Calculations on the gas-phase reaction Si(CH3)3(NHSi(CH3)3) + SiCl(OSiH3)3 → SiCl(CH3)3 + Si(CH3)3(NHSi(OSiH3)3) (second reactant: a molecular model of a chloride; surface modeled: silica) with transition-state theory with Eckart tunneling on PBE0-D3(BJ)//ωB97X-D3(BJ) (remark: not checked against measurements; part of the path wasn't followed, so the barrier may be higher) yield a log10 of the rate constant in cm³ molecule⁻¹ s⁻¹ (100 °C, high-pressure limit) of -30.1, a log10 of the rate constant in cm³ molecule⁻¹ s⁻¹ (200 °C, high-pressure limit) of -27.8, a log10 of the rate constant in cm³ molecule⁻¹ s⁻¹ (300 °C, high-pressure limit) of -26.2 and a log10 of the rate constant in cm³ molecule⁻¹ s⁻¹ (400 °C, high-pressure limit) of -25.1.

With r²SCAN+rVV10, we obtain for the band of the Hf-O stretch of O bonded to Hf and Si (mixed with the skeletal bend at Si bonded to three C and O; one mode per cell) at the reacting site after the step O-H* + SiMe3Cl → O-SiMe3* + HCl on OH-covered monoclinic HfO2(-111) (2.3 terminal OH nm⁻², 2.3 bridging OH nm⁻²) (cell area 1.3 nm²) (remark: the product may have lower forms) a mean length of the stretching bonds of 2.005 Å and a Cartesian force constant between the bond's two atoms (along the bond) of 12.3 eV/Å².

Calculations on an Au interstitial defect (Au(i)) in β-SiC with r²SCAN with HSE06 band edges (remark: a lower state may be missing) yield a highest stable charge of 1 e and a lowest stable charge of 0.00 e.

With LAK on r²SCAN geometries, we obtain for a Ga atom (bonded to 4 O; 3.22 Å from the defect) at interstitial H (charge -1; as H on metal; nearest metals In at 1.7 Å, Zn at 2.8 Å, In at 3.1 Å, Ga at 3.2 Å and Ga at 3.2 Å) in In-Ga-Zn oxide (amorphous, 3:2:1 metal atomic ratio) (remark: such values missed their lab check; a learned potential made the glass; usually not the lowest form at this charge) a quadrupole coupling C_Q of ⁷¹Ga of -19.2 MHz.

With a collision-limit estimate on ωB97M-V//PBE0-D3(BJ), we obtain for the gas-phase reaction AlCl2(acac) → AlCl(acac) + Cl (acac: acetylacetonato) (remark: not checked against measurements) a log10 of an upper bound on the high-pressure rate constant in s⁻¹ (200 °C) of -42.0, a log10 of an upper bound on the high-pressure rate constant in s⁻¹ (300 °C) of -31.7 and a log10 of an upper bound on the high-pressure rate constant in s⁻¹ (400 °C) of -24.4.

With HSE06 on r²SCAN geometries, we obtain for an O atom (bonded to 2 Ga and 1 Zn; 3.11 Å from the defect) at an O vacancy holding one H (charge -1; as H on metal; the missing O was bonded to 1 Ga and 3 Zn; nearest metals Ga at 1.6 Å, Zn at 1.6 Å, Ga at 2.0 Å, Ga at 3.2 Å and Ga at 3.3 Å) in amorphous In-Ga-Zn oxide (In:Ga:Zn = 1:3:2) (remark: such values missed their lab check; a learned potential made the glass; it may ionize in a larger cell; metals trap two of the electrons, and in HSE06 such forms are almost never as stable as charge +1) a quadrupole coupling C_Q of ¹⁷O of -3.65 MHz.

With ωB97M-V//ωB97X-D3(BJ), we obtain for gaseous C4F5 (SMILES F[C]1C(F)=C(F)C1(F)F) (remark: not checked against measurements) an adiabatic electron affinity of 2.12 eV.

With r²SCAN + T-matrix and Boltzmann transport, we obtain for Al on Sn's site in rutile SnO2 [P42/mnm] (charge -1, no free-carrier scattering, averaged over directions) (remark: this method missed its lab check on dopants that give free carriers; the defect's scattering is probably a little low) a lattice thermal conductivity at 300 K (1e17 defects/cm³) of 47.1 W/(m K), a lattice thermal conductivity at 300 K (1e18 defects/cm³) of 47.0 W/(m K), a lattice thermal conductivity at 300 K (1e19 defects/cm³) of 46.0 W/(m K), a lattice thermal conductivity at 300 K (1e20 defects/cm³) of 38.6 W/(m K) and a lattice thermal conductivity at 300 K (1e21 defects/cm³) of 20.4 W/(m K).

With HSE06 on r²SCAN geometries, we obtain for an O atom (bonded to 4 In; 3.49 Å from the defect) at an O vacancy (charge +2; the missing O was bonded to 3 In and 1 Zn; nearest metals Zn at 1.9 Å, In at 2.3 Å, In at 2.4 Å, In at 2.6 Å and In at 3.4 Å) in amorphous In-Ga-Zn oxide (In:Ga:Zn = 3:1:2) (remark: such values missed their lab check; a learned potential made the glass; includes a lasting rearrangement of the glass) a quadrupole coupling C_Q of ¹⁷O of -1.36 MHz.

Calculations on the gas-phase reaction GaMe2(NEtMe) → GaMe(NEtMe) + Me with a collision-limit estimate on r²SCAN-D4//PBE0-D3(BJ) (remark: not checked against measurements) yield a log10 of an upper bound on the high-pressure rate constant in s⁻¹ (200 °C) of -14.6, a log10 of an upper bound on the high-pressure rate constant in s⁻¹ (300 °C) of -8.9 and a log10 of an upper bound on the high-pressure rate constant in s⁻¹ (400 °C) of -4.9.

Calculations on the W-C pair (W on Cu's site and interstitial C) in Cu [Fm-3m] (108-site supercell, pair separation 4.09 Å, 1 common host neighbor, C coordinated by 6 Cu) with r2SCAN yield a change in the relaxation volume on pairing of 0.2 Å³, a largest displacement of a host atom of 0.16 Å, a Bader charge of W of 0.55 e, a shortest W-Cu distance of 2.54 Å, a displacement of W off the lattice site of 0.03 Å and a Bader charge of C of -0.94 e.

With a collision-limit estimate on ωB97M-V//PBE0-D3(BJ), we obtain for the gas-phase reaction Ru(PhEt)(C4H6) → Ru(C4H6) + PhEt (C4H6: butadiene, PhEt: ethylbenzene) (remark: not checked against measurements; unsure, as CCSD(T) disagrees) a log10 of an upper bound on the high-pressure rate constant in s⁻¹ (200 °C) of -13.1, a log10 of an upper bound on the high-pressure rate constant in s⁻¹ (300 °C) of -7.4 and a log10 of an upper bound on the high-pressure rate constant in s⁻¹ (400 °C) of -3.3.

With r²SCAN with semicore states, we obtain for an O atom (bonded to 3 Ga at 1.85 to 2.01 Å) in amorphous GaZnO_x (Ga/Zn = 2/1) (quenched structure 1, no defects) (remark: such values missed their lab check; a learned potential made the glass) a quadrupole coupling C_Q of ¹⁷O of 4.84 MHz.

Calculations on the reaction of adsorbed cyclo[C(C(C)(CH2))CCHC(CH2)CHCH] with adsorbed O to adsorbed cyclo[C(C(C)(CH2))CCC(CH2)CHCH] and OH on Ru(10-15) with harmonic transition-state theory on rev-vdW-DF2 (remark: this method missed its lab check on barriers) yield a log10 of the backward rate constant in s⁻¹ (300 °C, per site at unit coverages) of 2.6.

Calculations on gaseous RhCp(CO)2⁺ (doublet, cation of: dicarbonyl(cyclopentadienyl)rhodium) with ωB97X-D3(BJ) yield a zero-point energy of 2.775 eV.

Calculations on an O atom (neighbours Ga at 1.84 Å (which has 4 O), Zn at 1.88 Å (3 O), Ga at 1.98 Å (3 O); 3.1 Å from the defect) at an O vacancy (charge 0; the missing O was bonded to 1 Ga and 2 Zn; nearest metals Ga at 1.5 Å, Zn at 1.7 Å, Zn at 2.8 Å, In at 3.1 Å and Ga at 3.6 Å) in low-density non-crystalline InGaZnO4 (mass density 4.75 g/cm³) (broadening of 1 eV, energy axis shifted so the ZnO peak matches experiment) with r²SCAN with half a core hole (remark: such values missed their lab check; a learned potential made the glass) yield an onset of the O K-edge absorption (where the cross-section reaches 0.25 Mb) of 532.15 eV, a centroid of the O K-edge absorption (over 528 to 548 eV) of 538.67 eV, a peak energy of the O K-edge absorption (1st of 2 peaks) of 534.5 eV and a peak energy of the O K-edge absorption (2nd of 2 peaks) of 537.8 eV.